Computed values

Fd-3m MgAl2O4(100) on Fm-3m Pt(100) by r2SCAN+rVV10 (remark: this method missed its lab check) => film-normal component of the film material's bulk static dielectric tensor 7.88, bulk high-frequency dielectric constant of the film material along the film normal 2.94
film of tetragonal CaCrO₄(110) on hexagonal ZnO(101̄0) by r2SCAN+rVV10 => separation work 0.72 J m-2, shortest distance across the interface 1.99 Å, interface dipole (ID) -0.04 eV
film of cubic ScN(100) on hexagonal AlN(101̄0) by r2SCAN+rVV10 => separation work 1.81 J m-2, shortest distance across the interface 1.98 Å, interface dipole (ID) -0.70 eV
Ti₃Ir on a GaSb(100) substrate by r2SCAN with HSE06 band edges (remark: this method failed its lab check) => n-type SBH 0.44 eV, p-type SBH 0.10 eV
GaAs/In₀.₃₁₂₅Ga₀.₆₈₇₅As₀.₁₂₅P₀.₈₇₅ heterojunction on a (001) GaP₀.₆₈₇₅Sb₀.₃₁₂₅ substrate by HSE06 + spin-orbit coupling => conduction band offset of In₀.₃₁₂₅Ga₀.₆₈₇₅As₀.₁₂₅P₀.₈₇₅ with respect to GaAs 0.193 eV, valence band offset of GaAs with respect to In₀.₃₁₂₅Ga₀.₆₈₇₅As₀.₁₂₅P₀.₈₇₅ 0.353 eV, calculated band gap of GaAs 1.309 eV, calculated band gap of In₀.₃₁₂₅Ga₀.₆₈₇₅As₀.₁₂₅P₀.₈₇₅ 1.855 eV
film of tetragonal FePt(100) on monoclinic Lu₂Si₂O₇(110) by r2SCAN+rVV10 => shortest distance across the interface 1.99 Å, interface dipole (ID) 0.81 eV
TiAl(101)/Al-terminated LiAlO₂(101) by r2SCAN+rVV10 (remark: this method failed a lab check: a work of adhesion's change between two substrates) => ideal work of separation (W_sep) 2.01 J m-2, work of adhesion (capped at twice the metal surface energy) 2.01 J m-2, θ_c 91 °
film of trigonal HfSe₂(0001) on cubic DyNiSb(100) by r2SCAN+rVV10 => separation work 1.06 J m-2, shortest distance across the interface 2.34 Å, interface dipole (ID) 1.40 eV